Calculated properties

Compound & Case & Functional & Remark & Trap energy E$_{T}$ − E$_{V}$ for the +1/0 transition, with respect to the GaAs valence band [eV] \\
\hline
an As dangling bond (backed by two Ga and one Al) with added NH2 near the interface of Al2O3 on As-terminated GaAs(001) & 1.0 Å into the GaAs from interface 2, the lower As-terminated (001) face of GaAs against Al2O3 & r2SCAN & one site in one model; one charge is only metastable; a lower structure may be missing; the passivant also bonds to other atoms; includes a wider rearrangement of the stack; the same calculation in HSE06 missed its lab check & -1.78 \\